DFT results

Task: estimate the r2SCAN result for orthorhombic MnFe2Ga3 (space group Cmmm).
Answer: nearest-neighbour spacing d(Fe–Fe) 2.60 angstrom, shortest Fe–Ga bond length 2.63 angstrom and shortest Mn–Ga bond length 2.65 angstrom

Task: estimate the r2SCAN result for BaAu2Si (space group Pm).
Answer: shortest Au–Si bond length 2.39 angstrom and shortest Ba–Au bond length 3.33 angstrom

Q: What does r2SCAN+rVV10 give for orthorhombic Al5Sb3Se3 (space group Pmm2)?
A: The shortest Al–Se bond length is 2.32 angstrom and the shortest Al–Sb bond length is 2.62 angstrom.

Q: What does r2SCAN give for monoclinic CoRhTiSe4 (space group Cm)?
A: The shortest Co–Se bond length is 2.43 angstrom, the shortest Ti–Se bond length is 2.46 angstrom and the shortest Rh–Se bond length is 2.50 angstrom.

Task: estimate the r2SCAN result for tetragonal Li2MgZrO4 (space group I-4m2).
Answer: shortest Zr–O bond length 2.07 angstrom, shortest Li–O bond length 2.11 angstrom and shortest Mg–O bond length 2.11 angstrom

Q: What does r2SCAN give for tetragonal UOS (space group P4/nmm)?
A: The shortest U–O bond length is 2.35 angstrom and the shortest U–S bond length is 2.93 angstrom.

Task: estimate the r2SCAN+rVV10 result for C10H11AuIN3 (space group P-1).
Answer: shortest C–H bond length 1.08 angstrom, shortest C–N bond length 1.30 angstrom, nearest-neighbour spacing d(C–C) 1.39 angstrom, shortest Au–C bond length 2.02 angstrom and shortest Au–I bond length 2.58 angstrom

Q: What does r2SCAN give for Ta3Nb2Pt (space group P4/mmm)?
A: The shortest Ta–Nb bond length is 2.82 angstrom and the shortest Ta–Pt bond length is 2.82 angstrom.

Q: What does r2SCAN give for trigonal InHfNbO6 (space group P-31c)?
A: The shortest Nb–O bond length is 1.99 angstrom, the shortest Hf–O bond length is 2.08 angstrom and the shortest In–O bond length is 2.21 angstrom.

Task: estimate the r2SCAN result for Ca3Zn8 (space group Immm).
Answer: nearest-neighbour spacing d(Zn–Zn) 2.50 angstrom and shortest Ca–Zn bond length 3.14 angstrom

Q: What does r2SCAN give for rhombohedral Hf2GaC (space group R3m)?
A: The shortest Hf–C bond length is 2.24 angstrom and the shortest Hf–Ga bond length is 2.95 angstrom.

Q: What does r2SCAN give for Ir5Pt4 (space group I4/mmm)?
A: The nearest-neighbour spacing d(Ir–Ir) is 2.69 angstrom and the shortest Ir–Pt bond length is 2.70 angstrom.